Computed values

Q: What does optB86b-vdW give for a sheet of Hf2ZrS6 [R-3] (2 layers)?
A: The valence band maximum below the vacuum level is 6.5 eV.

Q: What does LAK give for the As4Ga5P(11-20) surface [R3m] (4.0 Å film)?
A: The valence band maximum below the vacuum level is 5.5 eV.